Compound & Theory & Remark & Result \\
\hline
F$\bar{4}$3m AlSb(111)A/P$\bar{3}$c1 Mg$_{4}$Nb$_{2}$O$_{9}$(0001) heterojunction, lattice match 2 & r2SCAN+rVV10 with HSE06 band edges & - & hole barrier from AlSb into Mg$_{4}$Nb$_{2}$O$_{9}$ 4.47 eV; electron barrier from Mg$_{4}$Nb$_{2}$O$_{9}$ into AlSb 0.775 eV \\
Fm$\bar{3}$m Xe(110)/F$\bar{4}$3m ScPtSb(110) heterojunction & r2SCAN+rVV10 with HSE06 band edges & - & hole barrier from Xe into ScPtSb -5.02 eV; electron barrier from ScPtSb into Xe 1.17 eV \\
P4$_{2}$/mnm MnF$_{2}$(110)/Ibam Ba$_{2}$ZnAs$_{2}$(010) heterojunction & r2SCAN+rVV10 with HSE06 band edges & - & hole barrier from MnF$_{2}$ into Ba$_{2}$ZnAs$_{2}$ -3.28 eV; electron barrier from Ba$_{2}$ZnAs$_{2}$ into MnF$_{2}$ 0.420 eV \\
R3c LiTaO$_{3}$(11$\bar{2}$0)/P4$_{2}$/mnm TiO$_{2}$(100) heterojunction & r2SCAN+rVV10 with HSE06 band edges & - & hole barrier from LiTaO$_{3}$ into TiO$_{2}$ -0.983 eV; electron barrier from TiO$_{2}$ into LiTaO$_{3}$ 0.886 eV \\
Pm$\bar{3}$m BaSnO$_{3}$(100)/P6$_{3}$/mmc WSe$_{2}$(0001) heterojunction & r2SCAN+rVV10 with HSE06 band edges & - & hole barrier from BaSnO$_{3}$ into WSe$_{2}$ -1.22 eV; electron barrier from WSe$_{2}$ into BaSnO$_{3}$ -0.0529 eV \\
F-43m TmNiSb(110) on R-3m RbErO2(10-14) & r2SCAN+rVV10 with HSE06 band edges & 4f levels left out & hole barrier from TmNiSb into RbErO$_{2}$ 3.86 eV; electron barrier from RbErO$_{2}$ into TmNiSb -0.848 eV \\
Fm-3m MgO(100) on P63/mmc InGaO3(11-20) & r2SCAN+rVV10 with HSE06 band edges & - & hole barrier from MgO into InGaO$_{3}$ 0.239 eV; electron barrier from InGaO$_{3}$ into MgO 3.63 eV \\
F$\bar{4}$3m CdSe(110)/Pca2$_{1}$ ZrO$_{2}$(110) heterojunction & r2SCAN+rVV10 with HSE06 band edges & - & hole barrier from CdSe into ZrO$_{2}$ 1.96 eV; electron barrier from ZrO$_{2}$ into CdSe -2.15 eV \\